Calculated properties

Within evGW0@r2SCAN, Sr2HgAsSb (space group Cmc21) (+1% biaxial (001) strain at constant perpendicular cell length) is found to have a calculated E_g of 0.30 eV. Within vdW-DF-C09, AlW8 (space group I4/mmm) is found to have a mean density of states in a window of roughly ±0.2 eV centred on E_F of 0.520 states/eV per atom. AgAu3Sb (space group C2/c) was studied in r2SCAN, where its mean density of states in a window of roughly ±0.2 eV centred on E_F equals 0.338 states/eV per atom, its G_VRH equals 7.79 GPa, its polycrystalline Young's modulus (Hill) equals 22.80 GPa, its ν_VRH equals 0.462, its longitudinal sound velocity v_l (polycrystalline) equals 2.789 km s⁻¹ and its transverse elastic wave velocity in the polycrystal equals 0.737 km s⁻¹. BaSrPb (space group P4/nmm) was studied in HSE06, where its lowest zone-center optical phonon frequency (negative if imaginary) equals 31.95 cm^-1. C30H15IN9 (space group P1) (P = 3 GPa) was studied in LDA, where its total magnetic moment per atom equals 0.00 μ_B/atom. Ag6AsPS6 (space group R3) was studied in r2SCAN+D3(BJ), where its average volume per atom equals 20.5 A^3/atom. Pt5Ni4Au (space group P4/mmm) was studied in PET-OMat-S (machine-learned potential), where its E_f equals -0.07 eV atom⁻¹. Within PET-MAD-S 1.6+D3(BJ) (machine-learned potential), BiAs2Te3 (space group P-3m1) (strained +1.2% in shear between [1-100] and [0001]) is found to have an energy relative to the unstrained structure of 0.312 meV per atom and a τ of 0.302 GPa. Within OFR2, ScAuGa (space group P-6m2) is found to have a mean density of states in a window of roughly ±0.4 eV centred on E_F of 0.443 states/eV per atom. Within GW (G₀W₀@r2SCAN), BaSnF6 (barium hexafluorostannate) (space group Fm-3m) ((111) biaxial strain, ε = +1.6%) is found to have a calculated E_g of 10.41 eV. Within r2SCAN, TaV2Rh3Ni6 (space group C2/m) ((100) biaxial strain, ε = +3%) is found to have an average volume per atom of 12.6 A^3/atom. Ag3ZrSe4 (space group Pc) was studied in vdW-DF3-opt1, where its mean density of states in a window of roughly ±0.4 eV centred on E_F equals 0.399 states/eV per atom. Within PBEsol+U, LiUO3 (space group R-3c) is found to have an electron effective mass of 2.01 m_0. Within PBEsol, TiAlO3 (space group R3m) (remark: doubtful: the gap is so narrow that the bands may be crossed or inverted) is found to have a calculated E_g of 0.10 eV. Within HSE06, BaYAgSe3 (space group Cmcm) ((001) biaxial strain, ε = +1%) is found to have a calculated E_g of 2.17 eV. Within MACE-MPA-0 (machine-learned potential), BaZn7O8 (space group P3m1) (remark: without LO-TO splitting) is found to have an ω_max(Γ) of 521 cm^-1.